First-principles data

compound, space group, case, theory, remark, configurational energy (P-4m2 ordering taken as zero) [meV per atom]
Al2PSb, "Ima2, #46", -, RPBE, doubtful: it includes the strain energy of another functional's geometry, 6.837
TiSi3O8, "P-4m2, #115", Pmm2 ordering, PBEsol+U, -, 0.000
GaInSb2, "F-43m, #216", -, PBE+D3, -, 6.078
AlGaP2, Ima2, -, GFN1-xTB (tight binding), -, 1.926
CuZnO2, "R3m, #160", -, LDA, doubtful: it includes the strain energy of another functional's geometry, -27.76
Mn3Co3Ni2N2, P4mm, -, optB88-vdW, doubtful: it includes the strain energy of another functional's geometry, 19.87
Hg4S3Te, "P-4m2, #115", Pmm2 ordering, LDA, -, 0.002
CuPt-ordered Ga2PAs, -, -, r²SCAN, doubtful: it includes the strain energy of another functional's geometry, 1.407
InGa3Sb4, "I-42m, #121", I-42m ordering, r²SCAN, -, -1.548
GaAlN2, "Ima2, #46", -, r²SCAN, doubtful: it includes the strain energy of another functional's geometry, 2.956
AlGaPAs, "C2, #5", -, PET-OMat-S (machine-learned potential), -, -0.021
Mg2Co3Ni3C2, P4mm, -, PBEsol, doubtful: it includes the strain energy of another functional's geometry, -6.912
Zr3Ti3In2C2, P4mm, -, PBEsol, doubtful: it includes the strain energy of another functional's geometry, 5.755
GaAlSb2, "R3m, #160", -, PBEsol, -, -0.819
SnSi3Ge4, "I-42m, #121", -, LDA, doubtful: it includes the strain energy of another functional's geometry, -7.819
PbSiGe2, F-43m, -, r²SCAN, doubtful: it includes the strain energy of another functional's geometry, 23.13
InAlP2, F-43m, -, LDA, doubtful: it includes the strain energy of another functional's geometry, 13.43
Mg2SSe, "F-43m, #216", -, PET-OMat-S (machine-learned potential), -, 2.487
GaBP2, "P-4m2, #115", "Pmm2 chemical order, 67% hetero-pairs", r²SCAN, doubtful: it includes the strain energy of another functional's geometry, 15.45
Al2AsSb, "R3m, #160", -, PBEsol, -, 6.677
Hf3ZrO8, "I-42m, #121", -, SevenNet-l3i5 (machine-learned potential), -, -1.063